orthorhombic perovskite calcium zirconium sulfide
functional: r2SCAN meta-GGA
weight loss as sulfur in the first decomposition step: 3.5 %

NaInS2 (space group P2/m)
functional: r2SCAN+rVV10
weight loss as sulfur in the first decomposition step: 19.1 %

K2HfS3 (space group P63/mcm)
functional: r2SCAN+rVV10
weight loss as sulfur in the first decomposition step: 9.1 %

Li$_2$HfS$_3$ (space group #11)
functional: rev-vdW-DF2
weight loss as sulfur in the first decomposition step: 11.1 %

Yb2GeS4 (space group P21/m)
functional: r2SCAN meta-GGA
weight loss as sulfur in the first decomposition step: 7.8 %

Ca$_2$Y$_2$S$_5$ (space group #63)
functional: r2SCAN+rVV10
weight loss as sulfur in the first decomposition step: 3.4 %

NaTlGa2S4 (space group P4/mcc)
functional: r2SCAN+rVV10
weight loss as sulfur in the first decomposition step: 3.2 %

CsSnS$_2$ (space group #5)
functional: r2SCAN+rVV10
weight loss as sulfur in the first decomposition step: 10.2 %

LuAcS3 (space group Cmcm)
functional: r2SCAN+rVV10
weight loss as sulfur in the first decomposition step: 5.1 %

Ga6Al2S9 (space group P3m1)
functional: r2SCAN+rVV10
weight loss as sulfur in the first decomposition step: 25.3 %

Li$_2$ZrS$_3$ (space group #15)
functional: r2SCAN meta-GGA
weight loss as sulfur in the first decomposition step: 8.0 %